Formula  System  Method  Remark  Segregation energy from the Mo lattice interior, most stable bulk site as reference (negative = stable segregation) [eV]
Ru diffusion along the coincidence interface of Mo(110) with Ti-terminated TiN(111)  matched at 14:13 surface cells, rotated by 0.8°, TiN strained by 0.2% and -2.7%  RPBE  the same calculation in r2SCAN missed its lab check; an idealized interface  -0.59
Cl transport along the Σ9 (114)[1-10] symmetric tilt GB in bcc Mo  -  DFT-PBEsol  the same calculation in r2SCAN missed its lab check  -2.32
Al diffusion along the coincidence interface of Mo(110) with Ta-terminated WC-type TaN(0001)  matched at 15:14 surface cells, rotated by 0.4°, TaN strained by 1.4% and -0.7%  DFT-r2SCAN  this method missed its lab check; an idealized interface  -0.19